Calculations on the gas-phase reaction Al(CH3CH(CH3)O)(CH3)2 + B(OH)(OSiH3)2 → Al(OB(OSiH3)2)(CH3)2 + CH3CH(CH3)OH (second reactant: a molecular model of boron's hydroxyl; surface modeled: silica) with collision theory for hard spheres 5 Å across (remark: not checked against measurements; no saddle was found, and the real rate may be far lower) yield a decadic logarithm of an upper limit on the reaction rate constant in cm³ per molecule per second at 100 °C in the high-pressure limit of -9.5, a decadic logarithm of an upper limit on the reaction rate constant in cm³ per molecule per second at 200 °C in the high-pressure limit of -9.5, a decadic logarithm of an upper limit on the reaction rate constant in cm³ per molecule per second at 300 °C in the high-pressure limit of -9.5 and a decadic logarithm of an upper limit on the reaction rate constant in cm³ per molecule per second at 400 °C in the high-pressure limit of -9.4. Calculations on the gas-phase protolysis Sc(CH3O)2Cl + CH3OH → Sc(CH3O)3 + HCl with collision-limit rate theory on PBE0-D3(BJ)//ωB97X-D3(BJ) (remark: the same calculation in ωB97M-V missed its lab check on rates; no saddle was found, and the real rate may be far lower) yield a decadic logarithm of an upper limit on the reaction rate constant in cm³ per molecule per second at 100 °C in the high-pressure limit of -16.7, a decadic logarithm of an upper limit on the reaction rate constant in cm³ per molecule per second at 200 °C in the high-pressure limit of -15.3, a decadic logarithm of an upper limit on the reaction rate constant in cm³ per molecule per second at 300 °C in the high-pressure limit of -14.3 and a decadic logarithm of an upper limit on the reaction rate constant in cm³ per molecule per second at 400 °C in the high-pressure limit of -13.7. With collision-limit rate theory on PBE0-D3(BJ)//ωB97X-D3(BJ), we obtain for the insertion YCl₃(g) + SiCl₂(g) → Y(SiCl₃)Cl₂(g) (remark: the same calculation in ωB97M-V missed its lab check on rates; no saddle was found, and the real rate may be far lower; a species has a lower isomer; may be far slower at low pressure; the bond is only partly broken in the product) a decadic logarithm of an upper limit on the reaction rate constant in cm³ per molecule per second at 100 °C in the high-pressure limit of -9.6, a decadic logarithm of an upper limit on the reaction rate constant in cm³ per molecule per second at 200 °C in the high-pressure limit of -9.5, a decadic logarithm of an upper limit on the reaction rate constant in cm³ per molecule per second at 300 °C in the high-pressure limit of -9.5 and a decadic logarithm of an upper limit on the reaction rate constant in cm³ per molecule per second at 400 °C in the high-pressure limit of -9.4. Calculations on the gas-phase reaction Al(CH3CH(CH3)O)(CH3)2 + Si(OH)2(OSiH3)2 → Al(OSi(OH)(OSiH3)2)(CH3)2 + CH3CH(CH3)OH (second reactant: a molecular model of a geminal silanol; surface modeled: silica) with collision-limit rate theory on PBE0-D3(BJ)//ωB97X-D3(BJ) (remark: not checked against measurements; no saddle was found, and the real rate may be far lower; the pair has a much lower bound form, so the molecule may stay on the site instead; the new group bends back onto the metal, which a surface may not allow) yield a decadic logarithm of an upper limit on the reaction rate constant in cm³ per molecule per second at 100 °C in the high-pressure limit of -9.6, a decadic logarithm of an upper limit on the reaction rate constant in cm³ per molecule per second at 200 °C in the high-pressure limit of -9.5, a decadic logarithm of an upper limit on the reaction rate constant in cm³ per molecule per second at 300 °C in the high-pressure limit of -9.5 and a decadic logarithm of an upper limit on the reaction rate constant in cm³ per molecule per second at 400 °C in the high-pressure limit of -9.4. Calculations on the gas-phase conversion of Sn(NH₂)Cl to Sn(NH₂)₂ via protonolysis by NH₃ with release of HCl with collision-limit rate theory on CCSD(T)//ωB97X-D3(BJ) (remark: the same calculation in ωB97M-V missed its lab check on rates; no saddle was found, and the real rate may be far lower) yield a decadic logarithm of an upper limit on the reaction rate constant in cm³ per molecule per second at 100 °C in the high-pressure limit of -23.3, a decadic logarithm of an upper limit on the reaction rate constant in cm³ per molecule per second at 200 °C in the high-pressure limit of -20.4, a decadic logarithm of an upper limit on the reaction rate constant in cm³ per molecule per second at 300 °C in the high-pressure limit of -18.4 and a decadic logarithm of an upper limit on the reaction rate constant in cm³ per molecule per second at 400 °C in the high-pressure limit of -17.0.